- (110)-oriented Fe$_2$NiRu surface [#123], 4.2 Å slab: LDA (VWN) (remark: doubtful: it includes the strain energy of another functional's geometry) surface energy per unit area 2.58 J/m²
- (110)-oriented aluminium arsenide surface, 16.1 Å slab: r²SCAN E$_{vac}$ − E$_{VBM}$ 5.64 eV [experiment: AlAs (F-43m): ionisation energy = 6 eV]
- Al$_2$As$_3$Ga [#156], point defect $\mathrm{V_{As}}$ (q = 0) (next to 3 Al and 1 Ga), in-plane biaxial strain of +1%, (0001) orientation (pseudocubic {111}), 54-atom simulation cell: r²SCAN calculated energy separation between the highest filled and lowest empty states 0.000 eV
- (10-10)-oriented wurtzite zinc monoselenide surface [#186], 7.0 Å slab: PBEsol+D3(BJ) E$_{vac}$ − E$_{VBM}$ 5.77 eV [experiment: ZnSe (F-43m): ionisation energy = 6.76 eV]